Simulation summary

Ge(100)-(2×1), with one H on each dimer atom, after replacing 0.8 H per nm² by Br, removal of one surface atom as GeBr(g), 1.28 nm² cell; rev-vdW-DF2//r2SCAN+rVV10 (remark: not checked against measurements; an upper bound); removal energy (at the easiest site found, with any ligands taken from the surface): 4.47 eV
La-for-Ni substitution in amorphous Ni50Ta50, arithmetic mean over sites; RPBE on r2SCAN geometries (remark: not checked against measurements; a learned potential made the glass; some hops differ from the host atom's; only 1 site gave a value; sites were chosen for an easy hop of the host's atom); binding energy to a neighbouring Ni vacancy (positive if they attract): 0.46 eV
the reaction Al(CH3CH(CH2)CH3)2* + Ni(tmeda)Cl2* → Al(CH3CH(CH2)CH3)2Cl* + Ni(tmeda)Cl* on Al-terminated NiAl(100), tmeda: tetramethylethylenediamine; r2SCAN+rVV10//rev-vdW-DF2 (remark: this method puts whole depositions too far uphill); reaction energy (each species adsorbed separately): -0.02 eV
vapor-phase oxidative addition (OA) step IrCl3 + H2O → IrH(OH)Cl3; transition-state theory with Eckart tunneling on r2SCAN-D4//ωB97X-D3(BJ) (remark: the same calculation in ωB97M-V missed its lab check on rates; may be far slower at low pressure; the pair may be trapped as a complex; strong spin-orbit coupling is left out); log10 of the rate constant in cm³ molecule⁻¹ s⁻¹ (100 °C, high-pressure limit): -16.4; log10 of the rate constant in cm³ molecule⁻¹ s⁻¹ (200 °C, high-pressure limit): -15.8; log10 of the rate constant in cm³ molecule⁻¹ s⁻¹ (300 °C, high-pressure limit): -15.3; log10 of the rate constant in cm³ molecule⁻¹ s⁻¹ (400 °C, high-pressure limit): -15.0
BCl3 on the clean diamond(100)-(2×1) surface with symmetric dimers, molecular adsorption, coverage 0.99 nm⁻²; r2SCAN+rVV10 (remark: a lower magnetic state wasn't used; at best metastable, as a reacted form is lower in r2SCAN+rVV10); net Bader charge on the adsorbate: -0.01 e; vacuum level shift on adsorption: -0.10 eV
polar orthorhombic (Pca21) HfO2 with Ca on 3.12% of the cation sites and Mo on 3.12% of the cation sites, stress-free, one quasi-random Hf30CaMoO64 cell, uniform polarization reversal with oxygen crossing the cation planes, through Pbcm; r2SCAN+rVV10 (remark: this method missed its lab check; real films switch at far lower fields); intrinsic coercive field from the path's steepest slope (forward): 18.4 MV/cm; intrinsic coercive field from the path's steepest slope (backward): 19.1 MV/cm
reaction MoH2(cyclo[CCHCHCHCH])(Cp)* → MoH2(Cp)* + cyclo[CCHCHCHCH]* on Mo(111); harmonic transition-state theory on r2SCAN+rVV10//rev-vdW-DF2 (remark: the same calculation in rev-vdW-DF2 missed its lab check on barriers; an adsorbate's ring lies on the surface, and has nearly left its metal); log10 of the forward rate constant in s⁻¹ (200 °C): 6.5; log10 of the forward rate constant in s⁻¹ (300 °C): 7.7; log10 of the forward rate constant in s⁻¹ (400 °C): 8.4
(0001)-oriented beta-Si3N4 with surface concentrations of 6.0 NH2/nm2 and 6.0 NH/nm2, reaction N-H* + B(OiPr)3 → N-B(OiPr)2* + iPrOH (first ligand exchange), simulation cell of area 1.50 nm²; transition-state theory on r2SCAN+rVV10 (remark: this method missed its lab check on barriers; a higher saddle may lie on the way); log10 of the rate constant of crossing the barrier in s⁻¹ (from the adsorbed state, 100 °C): -5.1; log10 of the rate constant of crossing the barrier in s⁻¹ (from the adsorbed state, 200 °C): -1.3; log10 of the rate constant of crossing the barrier in s⁻¹ (from the adsorbed state, 300 °C): 1.1; log10 of the rate constant of crossing the barrier in s⁻¹ (from the adsorbed state, 400 °C): 2.8
aqueous SiF3-OSi(OH)3 + OH⁻ reaction (Si–O cleavage, SiO2 cluster model), microsolvated with 1 extra H2O, 1 mol·L⁻¹ etchant, associative (via adduct); ωB97M-V/C-PCM//B3LYP-D4 (remark: this method missed its lab check; with so few waters the separated reactants lie too high, so the etchant seems too reactive); Gibbs energy of the reactant complex relative to the separated reactants (25 °C): -52.0 kJ/mol; Gibbs energy of the first transition state relative to the separated reactants (Si-O forms and H transfer, 25 °C): -50.9 kJ/mol; Gibbs energy of the first intermediate relative to the separated reactants (adduct, 25 °C): -133.2 kJ/mol; Gibbs energy of the second transition state relative to the separated reactants (Si-O forms, 25 °C): -100.4 kJ/mol; Gibbs energy of the second intermediate relative to the separated reactants (adduct, 25 °C): -98.6 kJ/mol; Gibbs energy of the third transition state relative to the separated reactants (Si-O breaks and H transfer, 25 °C): -44.2 kJ/mol
wurtzite aluminium nitride, titanium substitutional on aluminum next to interstitial hydrogen (Ti_Al–H_i), charge -1, spin 1/2, about Cs symmetry, nucleus: Al with 4 N at 1.85 to 1.91 Å, 3.22 Å from the atom with the most spin; DD-PBE0 on HSE06 geometries (remark: the isotropic part lacks core polarization); isotropic ²⁷Al hyperfine coupling a: 11.2 MHz; axial ²⁷Al hyperfine coupling b (A∥ = a + 2b): 1.04 MHz
second intermediate in the aqueous cleavage of the Ge-Ge bond of Ge(OH)F2-GeH3 (a cluster model of germanium) by HF2⁻, 3 further explicit waters, etchant at 1 mol/L, associative path; at this point: adduct; ωB97M-V/SMD//B3LYP-D4; Ge-Ge Wiberg bond order (bond to the leaving group): 0.88; intrinsic atomic orbital charge on the central Ge: 1.48 e; intrinsic atomic orbital charge on the leaving Ge: 0.21 e
β-ZrF4(100) with one added ZrF4 unit, reaction Zr(NH2)* + 3 F* → ZrF3(NH2)(g) at the added Zr atom (originally bonded to 6 F), 1.54 nm² cell; r2SCAN+rVV10 (remark: not checked against measurements); desorption energy of the etch product: 2.54 eV